Computed values

r2SCAN+D3(BJ)-ATM predicts that Y3ScO6 (R3) (+1.6% uniaxial strain along [0001]) has a calculated smallest direct gap of 5.296 eV. LAK predicts that Cu3LiTe4Zr (#215) (shear strain of +3.6% between the [001] and [110] directions) has a median energy of the optical transitions of 4.186 eV, an energy relative to the unstrained cell of 1.796 meV/atom and a shear stress of 0.594 GPa. DFT-r2SCAN gives Pt11Ti5 (#99) (using the Ti5Al11 cell parameters) a density of states within about 0.4 eV of the Fermi level of 0.624 states/eV per atom. DFT-r2SCAN gives NbWRu2Co2 (Imm2) a density of states within about 0.2 eV of the Fermi level of 0.932 states/eV per atom, a spin polarisation near the Fermi level of -4.08 % and a largest spin moment on one atom of 1.724 μB. r2SCAN+rVV10 predicts that Se6Te4Ti5 (#164) has a volume of 24.2 Å³ per atom. DFT-r2SCAN predicts that CaIn2Po4 (#97) has a volume of 37.1 Å³ per atom. DFT (LDA) gives Sn2VSe4Te2 (P3m1) (remark: doubtful: it includes the strain energy of another functional's geometry) an energy of formation of -0.15 eV per atom. SCAN+rVV10 gives AgTeS2 (Pmn21) (+2% biaxial strain in the (010) plane, other dimensions held) a calculated band gap of 0.00 eV. v2-sregTM gives F5MgSb (#2) (using the MgAuF5 cell parameters) a calculated smallest direct gap of 2.471 eV. rev-vdW-DF2 gives As4SO7 (P-1) (at 4.5 GPa) a volume of 13.8 Å³ per atom. DFT-PBEsol predicts that Cs2F5Pt (#123) has a density of states within about 0.2 eV of the Fermi level of 0.061 states/eV per atom. DFT-r2SCAN gives BaCuGa2 (#63) an elastic Debye temperature of 244.8 K.